According to HSE06 on r2SCAN+rVV10 geometries, a free-standing (111) film of 4 cation layers cut from cubic P-43m HfO2 (bare, held to its symmetry) (remark: this method missed its lab check; keeps its phase only while its symmetry is held; the k-mesh can miss a band edge) has a bulk-referenced ionization potential on the side with the higher vacuum level of 8.38 eV and an ionisation potential from the bulk valence band maximum at the lower-vacuum-level face of 8.34 eV.
At the HSE06 on r2SCAN+rVV10 geometries level, a freestanding (111)-oriented monoclinic ZrO₂ (P21/c) thin film with a thickness of 3 cation layers (4 H₂O adsorbed on each surface per 49 Å² cell) (remark: not checked against measurements; sensitive to the arrangement of H; the k-mesh can miss a band edge) shows an ionization energy averaged over both surfaces of 7.13 eV, an electron affinity E_vac − EC (avg. of both sides) of 1.50 eV and a computed E_gap (counting any surface states) of 5.64 eV.